{"compound": "As6F4H6Si19", "space_group": "P3", "method": "r²SCAN", "density [g/cm³]": 2.54, "energy above competing phases [meV/atom]": 42, "cohesive energy [eV/atom]": 4.01}